First-principles data

cubic BN, point defect B_{N}, charge 0, spin 1, about Cs symmetry | DD-PBE0 on HSE06 geometries (remark: such values missed their lab check; the ground state is unsure; not corrected for spin contamination) | axial ZFS DSS from the spin-spin interaction alone: 7825 MHz | spin-spin ZFS parameter abs(ESS): 497 MHz
reaction of NiCl₂ with CH₃SH to form Ni(CH₃S)Cl and HCl in the gas phase | PW6B95-D3(BJ)//ωB97X-D3(BJ) (remark: the same calculation in ωB97M-V missed its lab check on transition metals' reaction enthalpies) | enthalpy change from reactants to products at 298 K: 31.7 kJ/mol
gas-phase reaction Hf(N(CH3)2)3Cp + SiH(NH2)3 → HfH(N(CH3)2)3 + Si(NH2)3(cyclo[CHCHCHCHCH]), second reactant: a molecular model of a hydride on nitride; surface modeled: silicon nitride | ωB97M-V//ωB97X-D3(BJ) (remark: another of the model's groups binds in the highest saddle, which may lie too low) | Eckart tunneling coefficient of the highest-lying transition state at 100 °C: 1 | Eckart tunneling coefficient of the highest-lying transition state at 200 °C: 1 | Eckart tunneling coefficient of the highest-lying transition state at 300 °C: 1 | Eckart tunneling coefficient of the highest-lying transition state at 400 °C: 1
alpha-quartz O₂Si, point defect Cd_{Si}, charge +2, spin 2, about C2 symmetry, nucleus: Si with 4 O at 1.60 to 1.63 Å, 3.44 Å from the atom with the most spin, mean of 2 alike | HSE06 (remark: a lower, rearranged state exists; the ground state is unsure; the isotropic part lacks core polarization) | ²⁹Si principal hyperfine coupling constant (smallest in magnitude): 0.65 MHz | ²⁹Si principal hyperfine coupling constant (intermediate in magnitude): 1.05 MHz | ²⁹Si principal hyperfine coupling constant of largest magnitude: 1.14 MHz
a-SrTiO₃, reaction Ti-O + NH3 → Ti-NH2 + H-O of one molecule with one Ti-O bond, at one 1.92 Å bond picked as typical, with the attacked Ti bonded to 5 O, and the leaving O to 3 Ti and 2 Sr at angles of 84°, 92°, 102° and 114° to the bond | transition-state theory on r2SCAN+rVV10 (remark: not checked against measurements; a learned potential made the glass; other bonds change too; the search is unsure in glasses with a metal; the attacked bond doesn't fully break; no tunnelling or back reaction) | log10 of the rate in s⁻¹, normalized per bond, at the equilibrium gas loading for 1 bar and 400 °C: -10.5 | log10 of the rate in s⁻¹, normalized per bond, at the equilibrium gas loading for 1 bar and 900 °C: -3.9
an intermediate of the gas-phase ligand exchange Rh(hfac)(CO)2 + Si2H6 → RhH(CO)2 + CF3C(O)CHC(CF3)OSiH2SiH3, singlet, whose only reacting bonds are the old Rh-O and the new Rh-H; hfac: hexafluoroacetylacetonate | ωB97X-D3(BJ) | silicon–oxygen distance for the bond that the reaction forms: 3.30 Å | Mayer bond order of the Si–O bond formed in the reaction: 0.04
2H-MoS₂, Cl_{S}-O_{S} pair, 2H polytype, at the measured lattice, charge +1, C3v symmetry, local vibrational mode: the highest of 3 | r²SCAN | harmonic vibrational wavenumber: 530 cm-1 | harmonic vibrational frequency with ¹⁸O substituted for ¹⁶O at the defect O atom: 507 cm-1
clean RuAl(110), ordered monolayer of the thiol C12H23F3S (R-SH → RS* + ½ H2, R = 12,12,12-trifluorododecyl), 3.19 molecules per nm², 2 per cell | rev-vdW-DF2 (remark: r2SCAN+rVV10's magnetism here may be an artefact) | number of gauche defects in the chains: 0 per cell | average number of bonds anchoring the adsorbate to the surface: 2.5 per molecule | bond length ⟨r(S_mol–Ru_surf)⟩: 2.34 Å | adsorbate–substrate bond distance r(S–Al): 2.70 Å